Calculated properties

Within DFT (r2SCAN), a Mn substitutional on Pd in NbPd2 in Immm (x_Mn = 25%) is found to have a near-Fermi-level density of states (DOS, window half-width ≈ 0.4 eV) of 0.644 states/eV per atom, a spin polarization near the Fermi level of -12.11 %, a net spin magnetization integrated over the cell of 3.519 μ_B and a maximum local spin moment of 3.907 μ_B. TiHfZr7 in P-6m2 was studied in PET-OMAD-S (machine-learned potential), where its enthalpy of formation equals 0.01 eV atom⁻¹. Within DFT (PBEsol), the Ni2AgIn2(10-10) surface in P-3m1 (t_film = 11.2 Å) (remark: doubtful: the cell's symmetry or starting geometry may have kept it from a lower structure) is found to have a surface energy per unit area of 1.46 J m-2. Within PET-MAD-S 1.6 (machine-learned potential), neutral antisite P on the Sb sublattice (site 1 of 2) in ordered In0.6Ga0.4P0.4Sb0.6 in C2 (supercell size: 30 atoms, reference: pure elements) is found to have a formation energy of -0.16 eV. Sr2FeAuO6 in R-3 was studied in HSEsol (remark: not the ground state), where its maximum local spin moment equals 4.044 μ_B. Within DFT (PBEsol), Cu5SbAs2Se8 in P1 (dopants far apart) is found to have a near-Fermi-level density of states (DOS, window half-width ≈ 0.4 eV) of 0.443 states/eV per atom and a pair interaction energy (negative = attractive) of -0.758 eV. Within MACE-MPA-0 (machine-learned potential), substitutional Mn in hcp Ag (1-in-36 replacement) is found to have a substitution energy of 0.59 eV. A (110) film of InMnI3 (about 8 Å thick (on the ordered crystal's own axes), with Br for the outermost I) was studied in HSE12, where its conduction band minimum below the vacuum level equals 3.15 eV. Within optB88-vdW, Cu3Au-type Pt3In is found to have a near-Fermi-level density of states (DOS, window half-width ≈ 0.4 eV) of 0.702 states/eV per atom. Within SG4, the NbW4Mo(100) surface in C2/m (t_film = 15.5 Å) is found to have a computed energy band gap of 0.00 eV. A neutral vacant S site (next to 1 Ag and 3 Ni) in Ni6AgS8 in R-3 (30-atom simulation cell) was studied in DFT (PBEsol), where its near-Fermi-level density of states (DOS, window half-width ≈ 0.4 eV) equals 0.587 states/eV per atom. The (11-20) surface of MoRu4Co in P-6m2 (8.1 Å film) was studied in hybrid DFT (HSE06), where its computed energy band gap equals 0.00 eV.